Computed values

lithium metaarsenite (LiAsO2) (P21/m, #11) by LDA (remark: doubtful: it relaxed to a cell whose proportions differ from the given one's by over 8%) → hole mass (harmonic mean over directions) 1.504 m_e